Simulation summary

As1 La1 Pd1 Rh1 Sb1 (space group P4/nmm) by WC -> density of states within about 0.2 eV of the Fermi energy 0.455 states/eV per atom
Al2 Au5 Bi2 Co1 (space group P3m1), on the lattice of CoAu5In2Bi2 by mBEEF (remark: doubtful) -> density of states within about 0.2 eV of the Fermi energy 0.428 states/eV per atom
Ni1 Si2 Ti1 (space group Cmcm) by r2SCAN+rVV10 -> density of states within about 0.2 eV of the Fermi energy 0.257 states/eV per atom
Co4 Ga2 Ni1 Ru1 (space group R-3m) by r2SCAN -> density of states within about 0.2 eV of the Fermi energy 0.263 states/eV per atom, spin polarisation near the Fermi level 43.70 %, largest local magnetic moment (spin contribution) 1.607 Bohr magnetons